DFT results

Within r²SCAN, an O atom (bonded to 2 Ga and 1 Zn; 3.99 Å from the defect) at an O vacancy (charge +2; the missing O was bonded to 2 In and 1 Zn; nearest metals Zn at 2.4 Å, Zn at 2.8 Å, In at 2.9 Å, Ga at 3.9 Å and Zn at 4.0 Å) in amorphous InGaZnO4 of low density (4.75 g/cm³) (remark: such values missed their lab check; a learned potential made the glass; includes a lasting rearrangement of the glass; the sign means little, as η is near 1) is found to have a quadrupole coupling C_Q of ¹⁷O of 3.75 MHz and a field-gradient asymmetry η of 0.94. An O atom (bonded to 3 Ga; 1.89 Å from the defect) at an O vacancy (charge 0; the missing O was bonded to 3 Ga; nearest metals Ga at 1.3 Å, Ga at 1.8 Å, Ga at 1.9 Å, Ga at 3.2 Å and Ga at 3.4 Å) in amorphous Ga₂O₃ was studied in HSE06 on r2SCAN geometries (remark: such values missed their lab check; a learned potential made the glass; includes a lasting rearrangement of the glass), where its quadrupole coupling C_Q of ¹⁷O equals 4.69 MHz.